{"compound": "amorphous Ta57Hf43 oxide", "method": "r2SCAN+rVV10", "remark": "a learned potential made the glass", "density ρ [g cm⁻³]": 8.219, "elastic modulus (E) [GPa]": 115, "average cation coordination number": 5.95, "average nearest-neighbor bond length [Å]": 2.024, "formation energy per atom [eV/atom]": -3.30}
{"compound": "amorphous germanium-selenium (35 at.% Ge and 65 at.% Se)", "method": "r2SCAN with HSE06's shift", "remark": "a learned potential made the glass", "refractive index at 1550 nm": 2.541}
{"compound": "amorphous La33Si28Hf21Sr18 oxide", "method": "r2SCAN+rVV10", "remark": "a learned potential made the glass", "density ρ [g cm⁻³]": 5.665, "elastic modulus (E) [GPa]": 79.2, "average cation coordination number": 5.95, "average nearest-neighbor bond length [Å]": 2.268, "formation energy per atom [eV/atom]": -3.49}
{"compound": "amorphous ITZO (Zn:Sn:In = 73:22:5)", "method": "r2SCAN", "remark": "a learned potential made the glass", "zero-frequency dielectric constant": 13.9}
{"compound": "amorphous As30Si30Se40", "method": "r2SCAN", "remark": "a learned potential made the glass", "zero-frequency dielectric constant": 7.16}
{"compound": "amorphous Ge34Sb15Te51", "method": "r2SCAN with HSE06's shift", "remark": "a learned potential made the glass", "refractive index at 1550 nm": 5.110}
{"compound": "amorphous Hf20.6Ba19O60.3", "method": "r2SCAN+rVV10", "remark": "a learned potential made the glass", "density ρ [g cm⁻³]": 7.016, "elastic modulus (E) [GPa]": 67.0, "average cation coordination number": 6.22, "average nearest-neighbor bond length [Å]": 2.433, "formation energy per atom [eV/atom]": -3.48}
{"compound": "amorphous (Hf0.67Si0.27Ti0.06)O2", "method": "r2SCAN", "remark": "a learned potential made the glass", "zero-frequency dielectric constant": 13.7}
{"compound": "amorphous Hf52Ti26Zr22 oxide", "method": "r2SCAN with HSE06's shift", "remark": "a learned potential made the glass", "theoretical optical band gap (Tauc) [eV]": 4.31, "refractive index at 633 nm": 2.196}
{"compound": "amorphous Al34Hf5Si2.5O43.9N14.6", "method": "r2SCAN with HSE06's shift", "remark": "a learned potential made the glass", "theoretical optical band gap (Tauc) [eV]": 4.67, "refractive index at 633 nm": 1.854}
{"compound": "amorphous Hf17.4Nb7.7Al4.7La3.7O66.6", "method": "r2SCAN", "remark": "a learned potential made the glass", "zero-frequency dielectric constant": 19.3}
{"compound": "amorphous Hf17.8Si11La5.5O65.8", "method": "r2SCAN", "remark": "a learned potential made the glass", "zero-frequency dielectric constant": 13.8}
{"compound": "amorphous Hf20.4Ta8.3Zr3.2O68.1", "method": "r2SCAN", "remark": "a learned potential made the glass", "zero-frequency dielectric constant": 21.0}
{"compound": "amorphous Si26.2Y9.2O61.4N3.2", "method": "r2SCAN", "remark": "a learned potential made the glass", "formation energy per atom [eV/atom]": -3.003}
{"compound": "amorphous Si24.4Zr6.5Ca3.8Al3.4O44.6N17.3", "method": "r2SCAN", "remark": "a learned potential made the glass", "zero-frequency dielectric constant": 8.65}
{"compound": "amorphous Si66B34 oxynitride with 13% N", "method": "r2SCAN with HSE06's shift", "remark": "a learned potential made the glass", "theoretical optical band gap (Tauc) [eV]": 6.96, "refractive index at 633 nm": 1.523}
{"compound": "amorphous Si31.5Zn2.7O65.8", "method": "r2SCAN", "remark": "a learned potential made the glass", "zero-frequency dielectric constant": 4.38}
{"compound": "amorphous Si37Al5.5O7.5N50", "method": "r2SCAN with HSE06's shift", "remark": "a learned potential made the glass", "theoretical optical band gap (Tauc) [eV]": 4.74, "refractive index at 633 nm": 1.995}
{"compound": "amorphous iron-boron-phosphorus (61 at.% Fe, 21 at.% B and 18 at.% P)", "method": "r2SCAN", "remark": "a learned potential made the glass", "density ρ [g cm⁻³]": 6.692, "CN_avg": 11.3, "average nearest-neighbor bond length [Å]": 2.417, "formation energy per atom [eV/atom]": -0.0847}
{"compound": "amorphous Si37.3Ca2O29.2N31.6", "method": "r2SCAN", "remark": "a learned potential made the glass", "zero-frequency dielectric constant": 7.24}
{"compound": "amorphous Si56Al23Mg21 oxide", "method": "r2SCAN with HSE06's shift", "remark": "a learned potential made the glass", "theoretical optical band gap (Tauc) [eV]": 6.29, "refractive index at 633 nm": 1.550}
{"compound": "amorphous (Al0.8La0.2)2O3", "method": "r2SCAN", "remark": "a learned potential made the glass", "zero-frequency dielectric constant": 12.0}
{"compound": "amorphous Zn30.9In10.9Ge3.6O54.5", "method": "r2SCAN with HSE06's shift", "remark": "a learned potential made the glass", "refractive index at 633 nm": 2.076}
{"compound": "amorphous Si92Zr8 oxide", "method": "r2SCAN with HSE06's shift", "remark": "a learned potential made the glass", "theoretical optical band gap (Tauc) [eV]": 6.62, "refractive index at 633 nm": 1.518}